compound	case	theory	remark	result
Ti at the Σ13 (31$\bar{4}$0)[0001] symmetric tilt grain boundary in hcp Ru	1 solute atom per 0.83 nm²	DFT (r2SCAN)	not checked against measurements; the host has moments that may be an artifact	free-surface segregation energy from a substitutional site in bulk Ru (negative if bound) (solute at its most stable site on either fracture surface) -0.81 eV
molybdenum at the coincidence-lattice interface of ruthenium (0001) with the titanium-terminated (111) face of TiN	one solute atom per 1.01 nm², with TiN strained 0.3% and 0.3% to fit a 16:13 surface-cell match at 13.9° rotation	DFT (r2SCAN)	not checked against measurements; an idealized interface, with no sites tried inside the TiN; the conductor would break within itself first	free-surface segregation energy from a substitutional site in bulk Ru (negative if bound) (solute on the TiN fracture surface) 2.14 eV
Mo-doped Ru(0001)/bcc Ta(110) coincidence interface	A = 0.76 nm² per solute, coincidence lattice of 6:5 surface meshes, azimuthal rotation 19.5°, Ta strained by 0.2% and -1.8%	DFT (r2SCAN)	not checked against measurements; an idealized interface, with no sites tried inside the Ta; the conductor would break within itself first	free-surface segregation energy from a substitutional site in bulk Ru (negative if bound) (solute on the Ru fracture surface) -0.37 eV
Si at the coincidence interface of Ru(0001) with β-Si$_3$N$_4$(0001)	one solute atom per 1.58 nm², with Si$_3$N$_4$ strained 2.6% and 2.6% to fit a 25:3 surface-cell match at 30° rotation	DFT (r2SCAN)	not checked against measurements; an idealized interface, with no sites tried inside the Si3N4	free-surface segregation energy from a substitutional site in bulk Ru (negative if bound) (solute on the Ru fracture surface) -1.18 eV
Si at the coincidence interface of Ru(0001) with Si-terminated 3C-SiC(111)	one solute atom per 0.76 nm², with SiC strained 1.4% and 1.4% to fit a 4:3 surface-cell match at 30° rotation	DFT (r2SCAN)	not checked against measurements; an idealized interface, with no sites tried inside the SiC; includes a transfer of charge that parted faces wouldn't have	free-surface segregation energy from a substitutional site in bulk Ru (negative if bound) (solute on the SiC fracture surface) -0.43 eV
cobalt at the (0001)/(0001) ruthenium–titanium coincidence interface	A = 1.01 nm² per solute, coincidence lattice of 16:13 surface meshes, azimuthal rotation 13.9°, Ti strained by 2.2% and 2.2%	DFT (r2SCAN)	not checked against measurements; an idealized interface, with no sites tried inside the Ti; the conductor would break within itself first	free-surface segregation energy from a substitutional site in bulk Ru (negative if bound) (solute on the Ru fracture surface) -0.44 eV
Cu at the Ru(0001)/N-terminated WC-type TaN(0001) coincidence interface	one solute atom per 1.01 nm², with TaN strained 2.2% and 2.2% to fit a 16:13 surface-cell match at 13.9° rotation	DFT (r2SCAN)	not checked against measurements; an idealized interface, with no sites tried inside the TaN; the fracture surfaces are metastable	free-surface segregation energy from a substitutional site in bulk Ru (negative if bound) (solute on the TaN fracture surface) -0.44 eV